Computed values

## Ta2Nb3B6 (Cmmm), (111) surface
DFT-r2SCAN results
surface energy: 3.03 J/m²

## orthorhombic TiP4O12 (Pbcn), spin polarization neglected
DFT-r2SCAN results
formation energy: -2.43 eV per atom

## rhombohedral Bi3AsTe6 (R3m)
vdW-DF-cx results
remark: without spin-orbit coupling
calculated band gap: 0.16 eV

## SrYNi2P2 (P63/mmc)
DFT-r2SCAN results
volume: 18.3 Å³ per atom

## orthorhombic La3GaO6 (Cmc2_1)
DFT-r2SCAN results
depth of the self-trapped hole's level: 1.92 eV
hole self-trapping energy: 0.64 eV

## trigonal HfTi3C2(20-21) slab (P-3m1)
DFT-r2SCAN results
work function: 3.93 eV

## monoclinic Mg2Sn2As3P(100) slab (C2)
the study of adsorption in HSE06+D4 (starting from r2SCAN+rVV10's structures) results
adsorption energy of CO by HSE06+D4: -0.50 eV

## monoclinic Cu4GaAl3(SO4)8 (C2/m)
r2SCANh results
calculated band gap with spin-orbit coupling: 3.99 eV
density: 3.25 g/cm³
energy above competing phases: 45 meV/atom